Calculations on Fe4Pd3Ni (No. 12) with PBEsol (remark: without LO-TO splitting) yield a highest-frequency Γ mode without LO–TO splitting of 278 1/cm.

With r²SCAN+SOC, we obtain for an oxygen substitutional on carbon (O_C) (site 3 of 7) in V2Ta3Nb2C7 (No. 160) (14.3% O) a DOS near E_F (about ±0.4 eV) of 0.458 states/eV per atom.

Calculations on a gold substitutional on aluminum (Au_Al) (next to 8 Al and 4 Ti) in r-TiAl2 (1 in 16) with PBEsol yield a DOS near E_F (about ±0.4 eV) of 0.472 states/eV per atom.

With r²SCAN+D3(BJ), we obtain for a gallium substitutional on zinc (Ga_Zn) in ZnN2F2 (No. 12) (1 in 7) (remark: doubtful) an energy of substitution of 1.8 eV.

Calculations on a (010)-oriented surface of Zr2TiRuN4 (No. 11) (8.0 Å film) with r2SCAN yield a mean distance to the closest neighbouring atom of 2.057 Å, a separation of the film's two opposite outermost atomic planes of 6.700 Å and a shortest interatomic distance of 1.892 Å.

With rVV10, we obtain for TaMo3Se8 (Pm) (remark: doubtful: the average over energy may be far from the value at the Fermi level itself, and can even change the other way) a DOS near E_F (about ±0.4 eV) of 0.362 states/eV per atom.

With r2SCAN, we obtain for a (100) slab of ZrAuCu (about 8 Å thick) a DOS near E_F (about ±0.2 eV) of 0.679 states/eV per atom.

With MVS, we obtain for an iron substitutional on aluminum (Fe_Al) in Rh2NiAl (No. 123) (1 in 8) a DOS near E_F (about ±0.4 eV) of 1.030 states/eV per atom, a spin polarisation in the vicinity of the Fermi level of -50.47 %, a total spin magnetic moment of the cell of 18.32 μB and a largest local magnetic moment (spin contribution) of 3.405 μB.

With PBEsol, we obtain for Ag substituting for Ni in Li2NiCuO4 (P2/m) (1 in 4) a DOS near E_F (about ±0.4 eV) of 0.243 states/eV per atom.

With PBEsol, we obtain for Ru5Co3 (No. 156) a bulk elastic modulus of 298 GPa.

With r2SCAN, we obtain for Sc2ZrAl5 (No. 139) an enthalpy of formation of -0.5 eV atom⁻¹.

Calculations on a lead substitutional on indium (Pb_In) (4-fold site) in Ni3In7 (No. 229) (1 in 28) with PBEsol yield a DOS near E_F (about ±0.4 eV) of 0.276 states/eV per atom.

With PBEsol, we obtain for a neutral sulfur vacancy (V_S) (next to 1 Cd, 2 Hg and 1 Zn) in CdHgZn2S4 (No. 6) (32-atom cell, from the pure elements) a formation energy of 1.1 eV.

Measurements on BeO (P63mc) find an electron affinity of 1.5 eV. Calculations on the (110) surface of BeO (F-43m) (5.4 Å film) with rMGGAC yield a CBM depth below vacuum of 1.0 eV.

With PET-MAD-S 1.6 (machine-learned potential), we obtain for Li3AgLu4Te8 (P-3m1) a mean atomic volume of 28 Å^3/atom.

With revTPSS, we obtain for a neutral tellurium vacancy (V_Te) (site 4 of 5) in Ge2Sb4S3Te5 (No. 8) (42-atom cell, from the pure elements) (remark: doubtful: it includes the strain energy of another functional's geometry) a formation energy of 1.3 eV.

With r2SCAN, we obtain for MnCu2Ga (No. 123) a DOS near E_F (about ±0.4 eV) of 0.364 states/eV per atom and a largest local magnetic moment (spin contribution) of 3.635 μB.

Calculations on a silver substitutional on chromium (Ag_Cr) in Cu3Au-type CrPt3 (1 in 8) with r2SCAN yield a DOS near E_F (about ±0.4 eV) of 1.081 states/eV per atom, a spin polarisation in the vicinity of the Fermi level of 43.45 % and a largest local magnetic moment (spin contribution) of 3.191 μB.

With OFR2, we obtain for an arsenic substitutional on phosphorus (As_P) in Rh4SiP (No. 166) (1 in 4) (remark: doubtful: it includes the strain energy of another functional's geometry) an energy of substitution of 1.0 eV.

Calculations on the (11-20) surface of RuB (P-6m2) (7.1 Å film) with HSE06 yield a computed VBM–CBM gap of 0.0 eV.

Calculations on Sr3SeTe2 (P-3m1) with HSE06 yield a computed VBM–CBM gap of 2.5 eV.

With LDA (VWN), we obtain for TiNb2Ru6Al3 (No. 139) a DOS near E_F (about ±0.4 eV) of 0.498 states/eV per atom.

Calculations on a bromine substitutional on selenium (Br_Se) (site 3 of 4) in GeSb4Se7 (No. 164) (1 in 28) with rVV10 yield an energy of substitution of -0.1 eV.

With HSE06, we obtain for the (010) surface of In2AlN2P (Imm2) (5.0 Å film) (remark: doubtful: it includes the strain energy of another functional's geometry) a surface energy per unit area of 0.3 J/m^2.